{"formula": "Nb₈Pd", "sg": "I4/mmm, No. 139", "xc": "r2SCAN", "length of lattice vector a [Å]": 9.733, "cell parameter along the c axis [Å]": 3.356}
{"formula": "LaPtPdAl2", "sg": "P4/nmm", "xc": "r2SCAN", "length of lattice vector a [Å]": 4.419, "cell parameter along the c axis [Å]": 10.03}
{"formula": "SrAg6Zn6", "sg": "C2/m", "xc": "r2SCAN", "length of lattice vector a [Å]": 10.60, "b lattice parameter [Å]": 9.368, "cell parameter along the c axis [Å]": 5.162}
{"formula": "Cs2BiF6", "sg": "Fm-3m", "xc": "r2SCAN", "length of lattice vector a [Å]": 9.315, "density ρ [g/cm³]": 4.839, "mean nearest-neighbour distance [Å]": 2.390, "shortest interatomic distance [Å]": 2.130}